With HSE06, we obtain for O vacancy with added H near the amorphous SiO₂/amorphous InGaZnO₄ interface (depth in a-SiO₂ = 5.6 Å, relative to interface 1) (remark: one site in one model; the passivant doesn't stay bonded at the defect; an unsure charge correction; its depth differs with its charge; this method missed its lab check) an Et − Ev (+3/+1), a-InGaZnO₄ of 2.29 eV.
With HSE06, we obtain for a near-interface O vacancy with 2 N substituted for 2 O beside it, for amorphous Al₂O₃ on amorphous InGaZnO₄ (depth in a-InGaZnO₄ = 0.2 Å, relative to interface 1) (remark: one site in one model; one charge is only metastable; this method missed its lab check) an Et − Ev (0/-1), a-InGaZnO₄ of 3.90 eV, an Et − Ev (0/-2), a-InGaZnO₄ of 3.45 eV and an Et − Ev (-1/-2), a-InGaZnO₄ of 3.01 eV.